| Crystal | Symmetry | System | Method | Remark | Debye characteristic temperature from elastic data [K] |
|---|---|---|---|---|---|
| ZnAg2BaGe | Imm2, #44 | - | PET-OMat-S (machine-learned potential) | doubtful: it relaxed to a cell whose proportions differ from the given one's by over 8% | 170.8 |
| InHg2LiSe2S2 | C2, #5 | superlattice, 1/1 stacking | MACE-MPA-0 (machine-learned potential) | - | 178.0 |
| MgSr2Ba | P4mm, #99 | - | r²SCAN | - | 159.1 |
| WMoSiGe3 | Cm, #8 | superlattice, 2/2 stacking | PBEsol | - | 535.9 |